{"compound": "Mo(CH2CHCCH2)(a) → Mo(a) + CH2CHCCH2(a) on the (110) face of molybdenum", "method": "harmonic transition-state theory on optB88-vdW//rev-vdW-DF2", "remark": "the same calculation in rev-vdW-DF2 missed its lab check on barriers", "log10 of the backward rate constant in s⁻¹ (300 °C, per site at unit coverages)": 7.0}
{"compound": "breakdown of RuO(C6H6) already adsorbed on ruthenium (10-15) into RuO* and C6H6*", "method": "harmonic transition-state theory on optB88-vdW//rev-vdW-DF2", "remark": "the same calculation in rev-vdW-DF2 missed its lab check on barriers", "log10 of the backward rate constant in s⁻¹ (300 °C, per site at unit coverages)": 7.6}
{"compound": "the reaction SiHCl3* → SiCl3* + H* on Si-terminated C54-TiSi2(111)", "method": "harmonic transition-state theory on r2SCAN+rVV10//rev-vdW-DF2", "remark": "the same calculation in rev-vdW-DF2 missed its lab check on barriers; an earlier saddle may be higher; only an estimate, as no saddle converged", "log10 of the backward rate constant in s⁻¹ (300 °C, per site at unit coverages)": 6.8, "log10 of the reaction probability per collision from the gas (300 °C)": -0.8}
{"compound": "decomposition of adsorbed SiH2Br to adsorbed SiH2 and adsorbed Br on the silicon-terminated (10-11) face of hexagonal MoSi2", "method": "harmonic transition-state theory on RPBE//rev-vdW-DF2", "remark": "the surface itself rearranges", "log10 of the backward rate constant in s⁻¹ (300 °C, per site at unit coverages)": 7.1}
{"compound": "Mo(NH3)I* dissociation to Mo(NH2)I* and H* on the Mo/N termination of β-Mo2N(001)", "method": "harmonic transition-state theory on optB88-vdW//rev-vdW-DF2", "remark": "the same calculation in rev-vdW-DF2 missed its lab check on barriers; the program warned about an electronic state", "log10 of the backward rate constant in s⁻¹ (300 °C, per site at unit coverages)": -1.9}
{"compound": "transfer of one H atom from adsorbed cyclo[C(CH2CH3)CH2CH2CH2CH] to the surface, giving cyclo[C(CH2CH3)CH2CH2CHCH]*, on the silicon-terminated (111) facet of CoSi2", "method": "harmonic transition-state theory on RPBE//rev-vdW-DF2", "log10 of the backward rate constant in s⁻¹ (300 °C, per site at unit coverages)": 3.2, "log10 of the reaction probability per collision from the gas (300 °C)": -16.9}
{"compound": "breakup of surface-bound CCHC into adsorbed CHC and a C adatom on the (111) face of rhodium already carrying 13.9 oxygen atoms per square nanometer", "system": "1.01 nm² cell", "method": "harmonic transition-state theory on r2SCAN+rVV10//rev-vdW-DF2", "remark": "the same calculation in rev-vdW-DF2 missed its lab check on clean surfaces' barriers; an adsorbed atom has sunk below the surface; the saddle has no imaginary mode on a rigid slab; the surface itself rearranges; the layer rearranges into a higher form than its reference, and a lower one may exist; the barrier may be too low, as DFT didn't follow the whole path; the slab's lower magnetic state isn't used", "log10 of the backward rate constant in s⁻¹ (300 °C, per site at unit coverages)": -10.8}
{"compound": "reaction Si2* → 2 Si* on Si-terminated TaSi2(10-12)", "method": "harmonic transition-state theory on RPBE//rev-vdW-DF2", "remark": "the saddle has no imaginary mode on a rigid slab; the surface itself rearranges", "log10 of the backward rate constant in s⁻¹ (300 °C, per site at unit coverages)": 7.3}